DFT results

crystal; space group; system; functional; vacuum work function [eV]
NbMoN; P3m1; (11-20) face, 6.2-Å-thick slab; DFT-PBEsol; 3.80
Mo2Cr; P-3m1; (0001) face, 10.6-Å-thick slab; DFT-r2SCAN; 3.86
NpB12; Fm-3m; (001) face, 3.7-Å-thick slab; DFT-PBEsol; 5.85
ordered YAs0.2Sb0.8; I4/mmm; (100) face, 8.6-Å-thick slab; DFT-HSE06; 3.90
UReB4; Cmmm; (010) surface, 13.9 Å film; r²SCAN+SOC; 3.16
Mo2Ru4CuAl; R-3m; (11-20) face, 6.4-Å-thick slab; DFT-PBEsol; 4.88
Sc2ZrGa2; -; (101) film, about 12 Å thick (on the ordered crystal's own axes), with Al for the outermost Ga; DFT-r2SCAN; 3.42
Co2PtNi3Al6; P2/m; (100) face, 6.1-Å-thick slab; r²SCAN+rVV10; 4.76
SrLa4Pt4; I4/m; (100) surface, 19.1 Å film; DFT-PBEsol; 3.06
TaCo4Al5; P4/mmm; (101) surface, 11.1 Å film; DFT-HSE06; 3.89
MgLaCuGa2; I-4m2; (100) face, 4.3-Å-thick slab; SG4; 3.16
Mg3ZrAu2; Pmc21; (110) face, 8.1-Å-thick slab; HISS; 3.69
WGe2; I4/mmm; (101) face, 15.3-Å-thick slab; DFT (LDA); 5.03
LaAg3In2; P63/mmc; (10-10) face, 4.1-Å-thick slab; DFT-PBEsol; 3.97
Ta3V3Rh2; R32; (10-10) surface, 4.0 Å film; optB88-vdW; 3.90
half-Heusler MgPdSb; -; (110) face, 6.6-Å-thick slab; rMGGAC; 4.33